DFT results

[r2SCAN] barium strontium chromium oxide BaSr7Cr8O32 [P1, #1]: density = 3.99 g/cm³, energy above competing phases = 3 meV/atom, cohesive energy = 5.33 eV/atom